Computed values

HSE06 predicts that TlZnCl3 in Pnma has a theoretical Eg of 4.47 eV.
PBEsol gives LaSnTe3 in P4/nmm a formation energy of -0.94 eV per atom.
VASP (PBEsol with hybrid band edges) gives WS2 with 10^20.68 niobium dopant atoms per cubic centimetre, synthesized at 950 °C with the anion share set to 0.9 a log₁₀(p/cm⁻³) of 20.68 and a supersaturation Δμ of 0.158 eV.
Our DFT code (PBE) gives the AlN/GaN heterostructure at −2% strain (TiC gate, 13 ML barrier, In in layer 2 of the channel) (remark: planes in order from the GaN) a sheet carrier concentration of 16.0 10¹²/cm², a barrier height (mean) of 2.37 eV, a smallest buckling of any nitride plane of 0.61 Å, a depth of the confined electron gas of 3.81 Å and an energy difference between subbands of 0.997 eV.
r2SCAN+rVV10 predicts that CuAlSiTe4 in I-4 has a theoretical Eg of 1.12 eV.
r²SCAN predicts that the (150) β-ZrNiH surface in Cmcm (no spin) has a surface energy of 1.63 J/m².
r²SCAN gives Rb2LiYF6 in Fm-3m a volume of 15.5 Å³ per atom.
the study of a defect (r2SCAN, against HSE06's band edges) gives the H_i defect in Ba3Sb2O3 in P63mc a defect formation energy at mid-gap under the most favorable growth conditions of 1.44 eV.
a hydrogen-like model (on r2SCAN+rVV10's band mass) predicts that the H_i defect in BaP3 in C2/m has a donor ionization energy of 0.03 eV and a depth of the defect's deepest level from the nearer band edge of 0.03 eV.
r²SCAN gives K6Gd4O9 in P2/m (species: O2) an exothermicity of the O2 uptake reaction of 2.44 eV per molecule and an O2 uptake by weight in the first reaction step of 1.6 %.
r²SCAN gives Au3O in P63/m a mass density of 15.87 g cm⁻³, an energy of cohesion of 2.92 eV per atom and a total DOS at the Fermi energy of 0.354 per eV per atom.
PBEsol gives fluorine on the (111) surface of silicon a grafting reaction energy of -0.795 eV per site.
PBE predicts that the (20-21) LaSi2 surface in P6/mmm has a surface energy of 0.81 J/m².
r²SCAN gives La2GdLuO6 in P21/c a mass density of 7.71 g cm⁻³, an E_hull (compound itself excluded from the hull) of 22 meV atom⁻¹ and an energy of cohesion of 7.05 eV per atom.
Our DFT code (r2SCAN, Freysoldt) predicts that a fourfold-coordinated vacancy in polar HfO2 at Δμ(O) = −2 eV has a relaxation energy (1st e⁻) of 1.16 eV, an optical ionization energy of the first trapped electron of 3.47 eV and an E_bind of 0.000 eV.
r2SCAN+rVV10 predicts that the (0001) TlPd2Se3 surface in P-3m1 has an IP of 5.03 eV.
r2SCAN+rVV10 gives Ga3AlSb4 in P-43m a theoretical Eg of 0.72 eV.
r2SCAN+U, scaled to measurement predicts that CaTe3O8 in C2/c has a Mn²⁺ emission energy (r2SCAN+U) of 2.17 eV.
r²SCAN gives Dy2GeMoO8 in I-4m2 a volume of 13.7 Å³ per atom.
r²SCAN gives LuNi4Sn in F-43m a magnetization M of 0.00 μB per atom.
VASP (PBEsol with hybrid band edges) gives SnS, doped with 10^19.1 cm⁻³ Na, grown at 700 °C with anion share 1 and 10^−2.5 bar of hydrogen, annealed at 275 °C (remark: hydrogen from H2 or its compound with the anion, whichever gives it the lower chemical potential) a log₁₀(p/cm⁻³) of 19.89, a log₁₀ of the concentration of compensating charges in cm⁻³ of 14.73, a log10 of the solubility limit in cm⁻³ of 20.55 and a supersaturation Δμ of -0.479 eV.
HSE06 predicts that Na3VO4 in I-42m has a theoretical Eg of 5.22 eV.
r2SCAN+rVV10 predicts that the (103) CaNi2As2 surface in I4/mmm (no spin) has a surface energy of 0.87 J/m².
VASP (PBE) predicts that Ce:{Ca8Lu3Y1}[Hf8](Al12)O48 has a host lattice constant of 12.498 Å and an emission photon energy of 2.861 eV.
r2SCAN+rVV10 predicts that the (10-10) KCoS2 surface in P-3m1 (no spin) has an IP of 2.78 eV.
r²SCAN gives the H_i defect in La3Pd4 in R-3 a binding energy of a single interstitial H atom of 0.23 eV, a volume change on inserting one H atom of 4.0 Å^3 and a Δμ_tot of the cell upon incorporation of a single H atom of 0.00 μ_B.
r2SCAN+rVV10 predicts that YAuSe2 in Pnma has a volume of 26.4 Å³ per atom.
r²SCAN predicts that Mg3PdGe4O12 in P1 has a B0 of 178 GPa.
r2SCAN+rVV10 gives ThHCl in R-3m a volume of 19.7 Å³ per atom.
HSE with 33% exact exchange predicts that Zn-doped CuInSe2 (10^18 cm⁻³) grown at 600 °C with an anion share of 0.9 and a Cu share of 1 has an acceptor binding energy of 0.0386 eV.
r2SCAN+rVV10 gives BaHg2ZnS4 in I222 a formation energy of -0.99 eV per atom.
r2SCAN+rVV10 gives the (100) Cs2PbO2 surface in P21/c a surface energy of 0.26 J/m².